Calculated properties

## B2Al2NAs3 (C2)
RPA@r2SCAN results
formation energy: -0.3 eV/atom

## AuCuTi (#107)
MACE-MPA-0 (machine-learned potential) results
formation energy: -0.3 eV/atom